formula, system, functional, remark, result
dimerized Si₀.₅Ge₀.₅(100)-(2×1) with all dimer atoms singly capped by hydrogen, "etch step (*Si)SiF3 + HF(g) + H2O(g) → *SiH + H2O(g) + SiF4(g) (HF breaking the last Si-Si back bond, with H2O as the proton's relay; once the site has reacted with 2 HF), Si site with initial bond lengths Si–F 1.58, 1.59, 1.59 Å and Si–Si 2.33 Å, 2.33 Å bond cleaved, 1.22 nm² cell", HSE06-D3(BJ)//r2SCAN+rVV10, "its k-points omit Γ, so the gap may be too wide; one random arrangement of the alloy", "calculated gap of the thin slab with its surface states (before the step) 2.21 eV; highest occupied level of the slab (before the step, relative to vacuum) -5.58 eV; lowest unoccupied level of the slab (before the step, relative to vacuum) -3.37 eV"
(110) surface of silicon with every outermost atom terminated by a single hydrogen atom, "etch step (*Si)SiF3 + HF(g) + H2O(g) → *SiH + H2O(g) + SiF4(g) (HF breaking the last Si-Si back bond, with H2O as the proton's relay; once the site has reacted with 2 HF), computational cell spanning 1.25 nm² in the surface plane", HSE06-D3(BJ)//r2SCAN+rVV10, "its k-points omit Γ, so the gap may be too wide; may include the relief of strain in an etched pit", "calculated gap of the thin slab with its surface states (after the step, with any gaseous product gone) 2.55 eV; highest occupied level of the slab (after the step, with any gaseous product gone, relative to vacuum) -5.59 eV; lowest unoccupied level of the slab (after the step, with any gaseous product gone, relative to vacuum) -3.03 eV"
clean GaN(101̄0) surface, "etch step (*N)2(*NCl)GaCl → the surface without it + GaCl(g) (GaCl leaving; once the site has reacted with 1 Cl2), computational cell spanning 0.99 nm² in the surface plane", HSE06-D3(BJ)//r2SCAN+rVV10, -, "calculated gap of the thin slab with its surface states (before the step) 2.86 eV; highest occupied level of the slab (before the step, relative to vacuum) -6.86 eV; lowest unoccupied level of the slab (before the step, relative to vacuum) -3.99 eV; calculated gap of the thin slab with its surface states (after the step, with any gaseous product gone) 0.96 eV; highest occupied level of the slab (after the step, with any gaseous product gone, relative to vacuum) -6.29 eV; lowest unoccupied level of the slab (after the step, with any gaseous product gone, relative to vacuum) -5.33 eV"
α-cristobalite SiO2(101) with 4.9 single silanols per nm², "etch step (*O)3SiCl + HCl(g) → (*O)2SiCl2 + *OH (HCl breaking the Si-O back bond), 1.63 nm² cell", HSE06-D3(BJ)//r2SCAN+rVV10, -, "calculated gap of the thin slab with its surface states (before the step) 7.70 eV; highest occupied level of the slab (before the step, relative to vacuum) -9.13 eV; lowest unoccupied level of the slab (before the step, relative to vacuum) -1.43 eV; calculated gap of the thin slab with its surface states (at the transition state) 6.44 eV; calculated gap of the thin slab with its surface states (with the products adsorbed) 7.07 eV"